Computed values

Formula, Case, Theory, Remark, E_seg relative to the same defect in bulk NiAl (negative = bound) [eV]
diffusion of the Al self-interstitial along the coincidence interface of NiAl(110) with O-terminated α-quartz SiO2(0001), "matched at 15:8 surface cells, rotated by 30°, SiO2 strained by 2.9% and 0.8%", RPBE, "the same calculation in r2SCAN missed its lab check; an idealized interface; the defect's lowest form includes an antisite, and might come apart", -5.78
diffusion of the pair of substitutional Pd and a vacancy on Ni sites along the Σ3 (111)[1-10] symmetric tilt grain boundary in CsCl-type NiAl, -, PBEsol, not checked against measurements, -0.41